First-principles data

When an isolated neutral Mn–Nb atom pair (zero of energy at infinitely separated atoms, lowest electronic state obtained) is calculated with scalar-relativistic MP2 (remark: not checked against measurements), the interaction energy at a separation of 0.8 Å is 286.9 eV, the interaction energy at a separation of 0.9 Å is 160.1 eV and the interaction energy at a separation of 1 Å is 89.70 eV. When an isolated neutral Ca–V atom pair (zero of energy at infinitely separated atoms, lowest electronic state obtained) is calculated with scalar-relativistic LDA (remark: not checked against measurements), the interaction energy at a separation of 1.8 Å is 0.402 eV, the interaction energy at a separation of 2 Å is -0.738 eV, the interaction energy at a separation of 2.2 Å is -1.233 eV and the interaction energy at a separation of 2.4 Å is -1.403 eV. We ran scalar-relativistic CCSD(T) on an isolated neutral Ne–K atom pair (zero of energy at infinitely separated atoms, lowest electronic state obtained) (remark: not checked against measurements) and found that its interaction energy at a separation of 0.9 Å is 70.39 eV, its interaction energy at a separation of 1 Å is 49.45 eV, its interaction energy at a separation of 1.1 Å is 35.73 eV, its interaction energy at a separation of 1.2 Å is 25.70 eV, its interaction energy at a separation of 1.3 Å is 18.10 eV and its interaction energy at a separation of 1.4 Å is 12.49 eV. When an isolated neutral H–Re atom pair (zero of energy at infinitely separated atoms, lowest electronic state obtained) is calculated with scalar-relativistic Hartree-Fock (remark: not checked against measurements), the interaction energy at a separation of 0.3 Å is 504.7 eV, the interaction energy at a separation of 0.35 Å is 347.9 eV and the interaction energy at a separation of 0.4 Å is 247.8 eV. When an isolated neutral K–Cr atom pair (zero of energy at infinitely separated atoms, lowest electronic state obtained) is calculated with scalar-relativistic MP2 (remark: not checked against measurements; less sure, as one determinant describes the pair poorly), the interaction energy at a separation of 2 Å is 2.194 eV, the interaction energy at a separation of 2.2 Å is 1.125 eV, the interaction energy at a separation of 2.4 Å is 0.470 eV, the interaction energy at a separation of 2.6 Å is 0.054 eV and the interaction energy at a separation of 2.8 Å is -0.198 eV. When an isolated neutral He–Pd atom pair (zero of energy at infinitely separated atoms, lowest electronic state obtained) is calculated with scalar-relativistic PBE0 (remark: not checked against measurements), the interaction energy at a separation of 1.3 Å is 2.850 eV, the interaction energy at a separation of 1.4 Å is 1.612 eV, the interaction energy at a separation of 1.5 Å is 0.897 eV, the interaction energy at a separation of 1.6 Å is 0.493 eV, the interaction energy at a separation of 1.8 Å is 0.148 eV and the interaction energy at a separation of 2 Å is 0.048 eV. When an isolated neutral Cl–Co atom pair (zero of energy at infinitely separated atoms, lowest electronic state obtained) is calculated with scalar-relativistic r2SCAN (remark: not checked against measurements), the interaction energy at a separation of 0.2 Å is 8740.6 eV, the interaction energy at a separation of 0.25 Å is 5468.6 eV, the interaction energy at a separation of 0.3 Å is 3571.2 eV, the interaction energy at a separation of 0.35 Å is 2399.6 eV, the interaction energy at a separation of 0.4 Å is 1661.3 eV and the interaction energy at a separation of 0.45 Å is 1190.2 eV. We ran scalar-relativistic ωB97M-V on an isolated pair of neutral Mn and Se atoms (lowest electronic state found, relative to the separate atoms) (remark: not checked against measurements) and found that its interaction energy at a separation of 1.2 Å is 43.13 eV, its interaction energy at a separation of 1.3 Å is 27.10 eV, its interaction energy at a separation of 1.4 Å is 16.54 eV, its interaction energy at a separation of 1.5 Å is 9.711 eV, its interaction energy at a separation of 1.6 Å is 5.072 eV and its interaction energy at a separation of 1.8 Å is 0.063 eV. We ran scalar-relativistic LDA on an isolated pair of neutral As and Pt atoms (lowest electronic state found, relative to the separate atoms) (remark: not checked against measurements; lacks spin-orbit coupling, which matters here) and found that its interaction energy at a separation of 1.1 Å is 123.0 eV, its interaction energy at a separation of 1.2 Å is 74.30 eV, its interaction energy at a separation of 1.3 Å is 43.88 eV, its interaction energy at a separation of 1.4 Å is 24.75 eV, its interaction energy at a separation of 1.5 Å is 12.66 eV and its interaction energy at a separation of 1.6 Å is 5.051 eV. We ran scalar-relativistic r2SCAN on an isolated neutral Co–Tc atom pair (zero of energy at infinitely separated atoms, lowest electronic state obtained) (remark: not checked against measurements) and found that its interaction energy at a separation of 0.6 Å is 1001.2 eV, its interaction energy at a separation of 0.7 Å is 535.5 eV and its interaction energy at a separation of 0.8 Å is 298.6 eV. We ran scalar-relativistic LDA on the Cu–Cu pair (neutral atoms, isolated) (zero of energy at infinitely separated atoms, lowest electronic state obtained) (remark: not checked against measurements) and found that its interaction energy at a separation of 0.6 Å is 684.8 eV, its interaction energy at a separation of 0.7 Å is 405.4 eV, its interaction energy at a separation of 0.8 Å is 242.3 eV, its interaction energy at a separation of 0.9 Å is 143.9 eV, its interaction energy at a separation of 1 Å is 86.73 eV and its interaction energy at a separation of 1.1 Å is 52.16 eV. We ran scalar-relativistic Hartree-Fock on an isolated neutral Mn–Sn atom pair (zero of energy at infinitely separated atoms, lowest electronic state obtained) (remark: not checked against measurements) and found that its interaction energy at a separation of 1.3 Å is 51.40 eV, its interaction energy at a separation of 1.4 Å is 34.77 eV, its interaction energy at a separation of 1.5 Å is 23.87 eV, its interaction energy at a separation of 1.6 Å is 16.56 eV, its interaction energy at a separation of 1.8 Å is 7.792 eV and its interaction energy at a separation of 2 Å is 3.324 eV.